## Ca₃In₂Ge₃ in Pnma, (001) facet
r²SCAN results
surface energy γ: 0.72 J/m^2